HSE06 on r²SCAN+rVV10 geometries predicts that zinc blende GaN doped with 41.7% Lu on the cation sites (zero external stress, random alloy modelled by one Ga$_{28}$Lu$_{20}$N$_{48}$ SQS) (remark: not checked against measurements) has an energy relative to the wurtzite phase of 80.3 meV per formula unit.
r²SCAN + dilute-defect thermodynamics with r²SCAN vibrations predicts that interstitial Al in ZrAl (Cmcm) (in an open site, not as a dumbbell, lowest such form found) (remark: not checked against measurements; uses lower magnetic states in which it wasn't relaxed) has a log10 of the equilibrium concentration per lattice site at 400 °C (stoichiometric crystal) of -19.5, a log10 of the equilibrium concentration per lattice site at 400 °C (0.2 at.% excess Al) of -15.9 and a log10 of the equilibrium concentration per lattice site at 400 °C (0.2 at.% excess Zr) of -23.2.
RPBE on r²SCAN geometries gives the point defect $\mathrm{Ni_{Hf}}$ in hafnium(III) nitride (Fm-3m) (rich limits from the elemental reference phases or the onset of spontaneous vacancy formation, neglecting secondary compound phases) (remark: not checked against measurements) a solution energy (Hf-rich, Ni from bulk Ni) of 2.29 eV and a solution energy (N-rich, Ni from bulk Ni) of 1.53 eV.
DLPNO-CCSD(T)/CBS//B3LYP-D4 plus ωB97M-V/SMD solvation with no outer waters and a literature proton hydration energy predicts that the deprotonation of aqueous [Ga(C$_{3}$H$_{4}$N$_{2}$)(H$_{2}$O)$_{5}$]³⁺ to give [Ga(C$_{3}$H$_{4}$N$_{2}$)(OH)(H$_{2}$O)$_{4}$]²⁺ and H⁺ (ligand, in any protonation state: imidazole) (remark: the same calculation in ωB97M-V/SMD missed its lab check; the method's mean absolute error on like measurements is 4.4 log units) has a pKa at 25 °C of -2.7.
PBEsol ΔSCF on r²SCAN+rVV10 geometries gives a surface Zr atom (bonded to 6 O; 1.4 Å below the adsorbate-free surface's top heavy atom) beside intact adsorbed acetic acid on hydroxylated monoclinic ZrO2(-111), with 4.5 bridging OH per nm² (coverage 0.75 per nm²) (remark: its lab check passed, but had no case like this; at best metastable, as a reacted form is lower; a bond of the surface opens; less sure for a transition metal in a compound) a core-level Zr 3d5/2 binding-energy shift (relative to the substrate's own line) of 0.29 eV.
r²SCAN on r²SCAN+rVV10 geometries predicts that the reaction Si-O + HF → Si-F + H-O of one molecule with one Si-O bond in non-crystalline Zn$_{2}$SiO$_{4}$ (at one typical 1.63 Å bond of the attacked SiO4 unit, leaving O shared by 1 Si and 2 Zn, its other bonds at 122° and 129° to this one) (remark: not checked against measurements; a learned potential made the glass; other bonds change too; the search is unsure in glasses with a metal; the molecule is no longer intact at the start) has an energy of the molecule beside the bond before it reacts (relative to the free gas and the empty glass) of 1.35 eV.
LAK on r²SCAN geometries predicts that an O atom (bonded to 1 In, 1 Ga and 2 Zn; 2.89 Å from the defect) at an O vacancy holding two H (charge +2; as one H on metal and a hydroxyl; the missing O was bonded to 1 Ga and 3 Zn; nearest metals Ga at 1.8 Å, Zn at 2.1 Å, Zn at 2.3 Å, Zn at 2.8 Å and Zn at 3.3 Å) in a-InGaZnO (In:Ga:Zn = 1:3:6) (remark: such values missed their lab check; a learned potential made the glass; the structure isn't a minimum in HSE06) has a quadrupole coupling C_Q of ¹⁷O of 2.77 MHz.
HSE06-D3(BJ)//r²SCAN+rVV10 predicts that the reaction Ru(EtCp)2 → Ru(EtCp)* + EtCp* (Ru(EtCp)2 = bis(ethylcyclopentadienyl)ruthenium) on wurtzite CoO(0001) with 5.7 bridging OH per nm² (a model of cobalt's native oxide) (1.40 nm² cell) (remark: not checked against measurements) has a reaction energy (from the separated reactants to the adsorbed products, with the surface annealed) of 1.09 eV.
DFT (r2SCAN) predicts that a Zn atom (bonded to 5 O; 3.67 Å from the defect) at interstitial H (charge +1; as a hydroxyl; nearest metals In at 2.6 Å, In at 2.6 Å, Zn at 2.8 Å, Ga at 3.0 Å and Ga at 3.0 Å) in low-density amorphous structure of InGaZnO$_{4}$ at 5.53 grams per cubic centimetre (remark: such values missed their lab check; a learned potential made the glass) has a quadrupole coupling C_Q of ⁶⁷Zn of -12.1 MHz and a field-gradient asymmetry η of 0.61.
RPBE//r²SCAN+rVV10 predicts that the reaction SiHCl3(g) → SiHCl2* + Cl* (dissociative adsorption; SiHCl2 goes to the Ge atom and Cl to the Si atom) at the two atoms of one dimer (bare Si and bare Ge) on otherwise H-covered Si0.75Ge0.25(001)-2×1, strained to the lattice of Si (−1.0%) (2.36 nm² cell) (remark: not checked against measurements; one random arrangement of the alloy) has an adsorption energy before reaction (negative if bound) of 0.16 eV and a reaction energy (from the separated reactants to the product) of -1.21 eV.
LAK on r²SCAN geometries gives an In atom (bonded to 6 O at 2.11 to 2.37 Å) in a-InGaZnO (In:Ga:Zn = 3:1:1) (undefected host, quenched structure no. 4) (remark: such values missed their lab check, which had only other elements; a learned potential made the glass) a quadrupole coupling C_Q of ¹¹⁵In of 162 MHz.
HSE06-D3(BJ)//r²SCAN+rVV10 predicts that the etch step (*O)(*Si)(*SiCl)SiCl + Cl2(g) → (*O)(*Si)SiCl2 + *SiCl2 (Cl2 breaking the Si-Si dimer bond; O inserted in one of its back bonds) on Si(100)-(2×1), with one Cl on each dimer atom (1.18 nm² cell) (remark: its k-points omit Γ, so the gap may be too wide; the molecule's second half may instead land elsewhere or escape) has a calculated gap of the thin slab with its surface states (with the products adsorbed) of 2.12 eV.
transition-state theory on ωB97M-V//r²SCAN+rVV10 predicts that the reaction N-H* + HfCp2Me2 → N-Hf(C5H5)2Me* + CH4 (HfCp2Me2 = bis(cyclopentadienyl)dimethylhafnium) on NH$_{2}$/NH-terminated amorphous Si$_{3}$N$_{4}$ (4.3 NH$_{2}$/nm², 4.3 NH/nm²) (10 Pa gas pressure, 1.16 nm² cell) (remark: not checked against measurements; its edge-sharing tetrahedra may be unusually reactive; one patch of a glass that a learned potential made; the slab has a lower form) has a Arrhenius activation energy of desorption of the gaseous product (250 °C) of 0.11 eV and a log10 of the rate constant of desorption of the gaseous product in s⁻¹ (250 °C) of 12.5.
DFT-PBEsol predicts that co-substituted antipolar Pbca-Hf$_{0.5}$Zr$_{0.5}$O$_{2}$ with Ga at a cation fraction of 3.12% and F at an anion fraction of 1.56% (zero external stress, random alloy modelled by one Zr$_{16}$Hf$_{15}$GaO$_{63}$F SQS) (remark: not checked against measurements) has a shortest edge of the pseudocubic cell of 5.003 Å, a middle edge of the pseudocubic cell of 5.055 Å and a longest edge of the pseudocubic cell of 5.229 Å.
RPBE on rescaled rev-vdW-DF2 geometries gives N in place of one Si atom 0.3 Å below the Si-terminated C49-TiSi2(021) surface (axes a < c < b, N relaxes off the site) (remark: the same calculation in rev-vdW-DF2 missed its lab check on pure metals; the real surface would probably be partly covered by its own adatoms) a substitution energy (N taken from gaseous NH3 minus 3/2 H2, Si returned to solid Si) of 0.72 eV and a segregation energy (from the like site 5.1 Å deep, negative if this site is favored) of -2.43 eV.
scalar-relativistic r²SCAN gives a neutral As atom interacting with a neutral Ir atom in vacuum (interaction energy as a fraction of the bare internuclear repulsion, lowest state identified) (remark: not checked against measurements; lacks spin-orbit coupling, which matters here) a screening function (1 Å apart) of 0.00538, a screening function (1.1 Å apart) of 0.00368, a screening function (1.2 Å apart) of 0.00246, a screening function (1.3 Å apart) of 0.00159, a screening function (1.4 Å apart) of 0.000980 and a screening function (1.5 Å apart) of 0.000555.
binary-encounter-Bethe (BEB) theory on Hartree-Fock orbitals with an ωB97M-V threshold predicts that gaseous GeCl3(SMe) (name: trichloro(methanethiolato)germane) (remark: not checked against measurements) has a peak total electron-impact ionization cross section of 17.7 Å² and an electron energy at the peak of the ionization cross section of 70 eV.
PBE0-D3(BJ)//ωB97X-D3(BJ) gives dissociative electron attachment to gas-phase AlCl3(AsH3) yielding Cl⁻ and AlCl2(AsH3) (remark: not checked against measurements) a thermochemical threshold energy at 0 K of 1.51 eV.
r²SCAN+rVV10 gives a neutral Bi atom on Si's site in H-passivated Si(001)-2×1 (simulation box cross-sectional area: 2.36 nm2) (remark: this method missed its lab check) a segregation energy from the ninth atomic layer to the second atomic layer (negative if favourable) of -0.30 eV, a segregation energy from the ninth atomic layer to the third atomic layer (between the dimer rows) (negative if favourable) of -0.21 eV, a segregation energy from the ninth atomic layer to the third atomic layer (under a dimer row) (negative if favourable) of 0.09 eV, a segregation energy from the ninth atomic layer to the fourth atomic layer (between the dimer rows) (negative if favourable) of -0.19 eV, a segregation energy from the ninth atomic layer to the fourth atomic layer (under a dimer row) (negative if favourable) of 0.21 eV and a segregation energy from the ninth atomic layer to the sixth atomic layer (negative if favourable) of 0.00 eV.
ωB97X-D3(BJ) gives gaseous RhHCpI a dipole moment of 5.91 D.
ωB97M-V//ωB97X-D3(BJ) predicts that the gas-phase dissociative ionization e⁻ + SnMe2F2 → SnMeF2⁺ + CH3 + 2 e⁻ (remark: not checked against measurements) has a thermochemical threshold energy at 0 K of 11.29 eV.
a collision-limit estimate on ωB97M-V//PBE0-D3(BJ) gives the gas-phase reaction AlH2(NEt2) → AlH(NEt2) + H (remark: not checked against measurements) a log10 of an upper bound on the high-pressure rate constant in s⁻¹ (200 °C) of -23.6, a log10 of an upper bound on the high-pressure rate constant in s⁻¹ (300 °C) of -16.5 and a log10 of an upper bound on the high-pressure rate constant in s⁻¹ (400 °C) of -11.5.
r²SCAN-D4//ωB97X-D3(BJ) predicts that the gas-phase dissociation Ni(CO)2(SMe2) → Ni(CO)(SMe2) + CO (remark: not checked against measurements) has a bond dissociation energy at 0 K of 1.87 eV.
r²SCAN-D4//ωB97X-D3(BJ) predicts that the gas-phase ion-pair dissociation e⁻ + RuF2Cl2 → RuFCl2⁺ + F⁻ + e⁻ (remark: not checked against measurements; a ground state's spin is unsure) has a thermochemical threshold energy at 0 K of 9.69 eV.